Simulation summary

At the HSE06 with spin-orbit coupling level, BeTe (space group P63mc) shows an offset of the lowest direct bandgap above the fundamental bandgap (HSE06 hybrid functional with spin–orbit interaction) of 0.84 eV and a HSE06 band gap reduction due to spin-orbit coupling of 0.32 eV.
At the HSE06 with spin-orbit coupling level, orthorhombic BaSi₂ (space group Pnma) shows an offset of the lowest direct bandgap above the fundamental bandgap (HSE06 hybrid functional with spin–orbit interaction) of 0.12 eV and a HSE06 band gap reduction due to spin-orbit coupling of 0.00 eV.
At the HSE06 with spin-orbit coupling level, trigonal Be₄AlSi₂C₄N (space group P3m1) shows an offset of the lowest direct bandgap above the fundamental bandgap (HSE06 hybrid functional with spin–orbit interaction) of 1.78 eV and a HSE06 band gap reduction due to spin-orbit coupling of 0.00 eV.
At the HSE06 with spin-orbit coupling level, MgGeS2 (space group R-3m) shows an offset of the lowest direct bandgap above the fundamental bandgap (HSE06 hybrid functional with spin–orbit interaction) of 0.31 eV and a HSE06 band gap reduction due to spin-orbit coupling of 0.00 eV.
According to HSE06 with spin-orbit coupling, orthorhombic Cs₃CaSn₂Br₉ (space group Ima2) has an offset of the lowest direct bandgap above the fundamental bandgap (HSE06 hybrid functional with spin–orbit interaction) of 0.00 eV and a HSE06 band gap reduction due to spin-orbit coupling of 0.26 eV.
At the HSE06 with spin-orbit coupling level, rhombohedral In₂SeS₂ (space group R3̄m) shows an offset of the lowest direct bandgap above the fundamental bandgap (HSE06 hybrid functional with spin–orbit interaction) of 0.34 eV and a HSE06 band gap reduction due to spin-orbit coupling of 0.02 eV.
According to HSE06 with spin-orbit coupling, rhombohedral Bi₂SnS₄ (space group R3̄m) has an offset of the lowest direct bandgap above the fundamental bandgap (HSE06 hybrid functional with spin–orbit interaction) of 0.19 eV and a HSE06 band gap reduction due to spin-orbit coupling of 0.51 eV.
According to HSE06 with spin-orbit coupling, monoclinic AgZnAlTe₃ (space group Cm) has an offset of the lowest direct bandgap above the fundamental bandgap (HSE06 hybrid functional with spin–orbit interaction) of 0.00 eV and a HSE06 band gap reduction due to spin-orbit coupling of 0.09 eV.
According to HSE06 with spin-orbit coupling, orthorhombic CuHgAlSe₃ (space group C222₁) has an offset of the lowest direct bandgap above the fundamental bandgap (HSE06 hybrid functional with spin–orbit interaction) of 0.00 eV and a HSE06 band gap reduction due to spin-orbit coupling of 0.07 eV.
According to HSE06 with spin-orbit coupling, orthorhombic Cu₂MgSiTe₄ (space group Pmn2₁) has an offset of the lowest direct bandgap above the fundamental bandgap (HSE06 hybrid functional with spin–orbit interaction) of 0.05 eV and a HSE06 band gap reduction due to spin-orbit coupling of 0.23 eV.
At the HSE06 with spin-orbit coupling level, zinc-blende BePo (space group F4̄3m) shows an offset of the lowest direct bandgap above the fundamental bandgap (HSE06 hybrid functional with spin–orbit interaction) of 0.33 eV and a HSE06 band gap reduction due to spin-orbit coupling of 0.85 eV.
At the HSE06 with spin-orbit coupling level, In6AsP5 (space group P3m1) shows an offset of the lowest direct bandgap above the fundamental bandgap (HSE06 hybrid functional with spin–orbit interaction) of 0.00 eV and a HSE06 band gap reduction due to spin-orbit coupling of 0.10 eV.
According to HSE06 with spin-orbit coupling, orthorhombic Be₂PoTe (space group Pmc2₁) has an offset of the lowest direct bandgap above the fundamental bandgap (HSE06 hybrid functional with spin–orbit interaction) of 0.24 eV and a HSE06 band gap reduction due to spin-orbit coupling of 0.62 eV.
According to HSE06 with spin-orbit coupling, cubic Li₂PdS (space group F4̄3m) has an offset of the lowest direct bandgap above the fundamental bandgap (HSE06 hybrid functional with spin–orbit interaction) of 0.00 eV and a HSE06 band gap reduction due to spin-orbit coupling of 0.09 eV.
According to HSE06 with spin-orbit coupling, rhombohedral KNa₃Li₂Sb₂ (space group R3̄m) has an offset of the lowest direct bandgap above the fundamental bandgap (HSE06 hybrid functional with spin–orbit interaction) of 0.00 eV and a HSE06 band gap reduction due to spin-orbit coupling of 0.20 eV.
According to HSE06 with spin-orbit coupling, trigonal ordered Na₁.₅Li₁.₅Sb (space group P3̄m1) has an offset of the lowest direct bandgap above the fundamental bandgap (HSE06 hybrid functional with spin–orbit interaction) of 0.09 eV and a HSE06 band gap reduction due to spin-orbit coupling of 0.20 eV.
At the HSE06 with spin-orbit coupling level, orthorhombic Pb₃Se₂S (space group Pmmn) shows an offset of the lowest direct bandgap above the fundamental bandgap (HSE06 hybrid functional with spin–orbit interaction) of 0.00 eV and a HSE06 band gap reduction due to spin-orbit coupling of 0.54 eV.
According to HSE06 with spin-orbit coupling, orthorhombic GaAl₂Sb₃ (space group Imm2) has an offset of the lowest direct bandgap above the fundamental bandgap (HSE06 hybrid functional with spin–orbit interaction) of 0.15 eV and a HSE06 band gap reduction due to spin-orbit coupling of 0.21 eV.
At the HSE06 with spin-orbit coupling level, α-BiB₃O₆ (space group C2) shows an offset of the lowest direct bandgap above the fundamental bandgap (HSE06 hybrid functional with spin–orbit interaction) of 0.27 eV and a HSE06 band gap reduction due to spin-orbit coupling of 0.43 eV.
At the HSE06 with spin-orbit coupling level, triclinic CuTaS₃ (space group P1̄) shows an offset of the lowest direct bandgap above the fundamental bandgap (HSE06 hybrid functional with spin–orbit interaction) of 0.55 eV and a HSE06 band gap reduction due to spin-orbit coupling of 0.01 eV.
According to HSE06 with spin-orbit coupling, orthorhombic MgGeO₃ (space group Pnma) has an offset of the lowest direct bandgap above the fundamental bandgap (HSE06 hybrid functional with spin–orbit interaction) of 0.00 eV and a HSE06 band gap reduction due to spin-orbit coupling of 0.00 eV.
According to HSE06 with spin-orbit coupling, trigonal ordered Hg₀.₈Cd₀.₂S (space group P3m1) has an offset of the lowest direct bandgap above the fundamental bandgap (HSE06 hybrid functional with spin–orbit interaction) of 0.00 eV and a HSE06 band gap reduction due to spin-orbit coupling of 0.03 eV.
At the HSE06 with spin-orbit coupling level, monoclinic RbKCu₂Te₂ (space group P2/m) shows an offset of the lowest direct bandgap above the fundamental bandgap (HSE06 hybrid functional with spin–orbit interaction) of 0.00 eV and a HSE06 band gap reduction due to spin-orbit coupling of 0.01 eV.
At the HSE06 with spin-orbit coupling level, trigonal Ca₂SnTe₃ (space group P3̄m1) shows an offset of the lowest direct bandgap above the fundamental bandgap (HSE06 hybrid functional with spin–orbit interaction) of 0.00 eV and a HSE06 band gap reduction due to spin-orbit coupling of 0.20 eV.